CZTS (I$\bar{4}$2m), gallium substitutional on tin, 1 in 4 by PBE -> substitution energy -0.73 eV
lautite (CuAsS) (Pnma), selenium substitutional on sulfur, 1 in 8 by PBE -> substitution energy 0.18 eV
Li$_4$H$_3$ZnN$_3$ (Imm2), indium substitutional on zinc, 1 in 4 by PET-MAD-S 1.6 (machine-learned potential) -> substitution energy 0.83 eV
Ga6P5N (Cm), Zn substituting for Ga (site 2 of 4), 1 in 18 by PBEsol -> substitution energy 0.61 eV
LiAlPI (R3m), zinc substitutional on lithium, 1 in 7 by PBE+D3 (remark: doubtful: it includes the strain energy of another functional's geometry) -> substitution energy -0.06 eV
ordered WS$_{0.5}$Se$_{1.5}$ (P3m1), arsenic substitutional on sulfur, 1 in 4 by PET-MAD-S 1.6+D3(BJ) (machine-learned potential) -> substitution energy 1.62 eV
B2 IrAl, tin substitutional on aluminum, 1 in 16 by WC (remark: doubtful: it includes the strain energy of another functional's geometry) -> substitution energy 3.11 eV
ordered Ga$_{0.5}$Al$_{0.5}$N (Pmn2$_1$), arsenic substitutional on nitrogen (next to 1 Al and 3 Ga), 1 in 16 by PBE (remark: doubtful: it includes the strain energy of another functional's geometry) -> substitution energy 3.66 eV
zirconium nitride (I4/mmm), molybdenum substitutional on zirconium, under -0.75% of biaxial strain in the (001) plane, 1 in 16 by PBE -> substitution energy 3.13 eV
4H-silicon carbide (P6$_3$mc), phosphorus substitutional on silicon (site 1 of 2), 1 in 16 by PET-OMAD-S (machine-learned potential) -> substitution energy 0.79 eV
ZrHfS3Se (P3m1), Cl substituting for Se, 1 in 4 by PBEsol (remark: doubtful: it includes the strain energy of another functional's geometry) -> substitution energy -0.83 eV
zinc-blende HgSe (F-43m), Bi substituting for Se, 1 in 16 by PBEsol -> substitution energy 1.42 eV
3C-silver, substitutional mercury impurity, 1 in 27 by PBE (remark: doubtful) -> substitution energy 0.16 eV
TiNbC2 (R-3m), B substituting for C, 1 in 14 by r²SCAN -> substitution energy 0.57 eV
InGa$_2$AsSb$_2$ (I$\bar{4}$m2), hafnium substitutional on indium, 1 in 5 by MACE-MPA-0 (machine-learned potential) -> substitution energy 0.83 eV
ZB gallium arsenide, lead substitutional on gallium, 1 in 16 by PET-MAD-S 1.6+D3(BJ) (machine-learned potential) -> substitution energy 1.59 eV
ordered Cd$_{0.5}$Zn$_{0.5}$Se$_{0.5}$Te$_{0.5}$ (P1), copper substitutional on zinc (next to 1 Se and 3 Te), 1 in 6 by PBE (remark: doubtful: it includes the strain energy of another functional's geometry) -> substitution energy 1.10 eV
In$_2$GaP$_3$ (P3m1), germanium substitutional on indium (site 2 of 2), 1 in 8 by PET-MAD-S 1.6 (machine-learned potential) -> substitution energy 0.83 eV
GeSnO4 (Cmmm), Sb substituting for Ge, 1 in 4 by LDA (remark: doubtful: it includes the strain energy of another functional's geometry) -> substitution energy 2.39 eV
Sc$_2$GaN$_3$ (P$\bar{3}$m1), aluminum substitutional on gallium, 1 in 4 by SevenNet-0+D3(BJ) (machine-learned potential) -> substitution energy -2.10 eV
CuNiS$_2$ (P3m1), zinc substitutional on nickel (site 3 of 3), 1 in 9 by PET-OMat-S (machine-learned potential) -> substitution energy -0.20 eV
Zr$_{10}$Al$_3$Sb$_3$ (P$\bar{6}$2m), zinc substitutional on aluminum, 1 in 6 by MACE-MPA-0 (machine-learned potential) -> substitution energy 0.53 eV
ZrMoS$_4$ (Pmmn), hafnium substitutional on zirconium, 1 in 4 by PBEsol (remark: doubtful: it includes the strain energy of another functional's geometry) -> substitution energy 0.04 eV
L10 PdAu (P4/mmm), In substituting for Pd, 1 in 16 by PBEsol -> substitution energy -1.34 eV